{"formula": "strontium ruthenium oxide SrRuO3", "sg": "#140", "case": "+1% uniaxial strain along [110]", "lab value": "unstrained SrRuO3 (perovskite, Pnma): ordered moment = 1.4 μB (for Ru, neutron diffraction)", "xc": "PBE", "density of states N(E) averaged over approximately E_F ± 0.2 eV [states/eV per atom]": 0.448, "spin polarization around the Fermi energy [%]": -35.62, "maximum atom-resolved spin moment [μB]": 1.309, "elastic strain energy [meV per atom]": 0.832, "stress along the uniaxial loading direction (positive for tension) [GPa]": 2.255}